Calculated properties

BaSrNI (space group #166) | r²SCAN+rVV10 | hole mass (in the ab plane) 4.0 m_e
Mg3Ni5O8 (space group #166) | r²SCAN+U | hole mass (in the ab plane) 2.1 m_e | hole mass (along c) 1.5 m_e
KNdS2 (space group #166) | r²SCAN+rVV10 | hole mass (in the ab plane) 0.68 m_e | hole mass (along c) 3.2 m_e
RbKNaBr3 (space group #11) | r²SCAN+rVV10 | hole mass (along a) 0.56 m_e
PbMnInCl5 (space group #15) | r²SCAN+U+rVV10 | hole mass (at 8° from [101]) 6.5 m_e | hole mass (along b) 9.4 m_e | hole mass (at 2° from [10−1]) 20 m_e
Sr2VMoO6 (space group #42) | r²SCAN+U | hole mass (along b) 2.1 m_e | hole mass (along a) 5.3 m_e | hole mass (along c) 16 m_e
GdMoO4Cl (space group C2/m) | DFT (r2SCAN) | hole mass (along c) 0.61 m_e
C8H10N4O5 (space group #2) | r²SCAN+rVV10 | hole mass (at 5° from a) 10 m_e | hole mass (at 12° from the normal to the ac plane) 28 m_e
KCaI2Br (space group P21/m) | r²SCAN+rVV10 | hole mass (at 3° from [10−1]) 1.1 m_e | hole mass (along b) 2.8 m_e | hole mass (at 5° from [101]) 5.7 m_e
Li2Ge4O9 (space group #29) | DFT (r2SCAN) | hole mass (along b) 1.8 m_e | hole mass (along c) 4.2 m_e | hole mass (along a) 9.1 m_e
C9H9NO5S (space group #2) | r²SCAN+rVV10 | hole mass (along c) 8.3 m_e | hole mass (at 2° from the normal to the bc plane) 43 m_e
C10H6Br2Cl4CuN2 (space group #15) | r²SCAN+rVV10 | hole mass (along a) 5.8 m_e | hole mass (along b) 13 m_e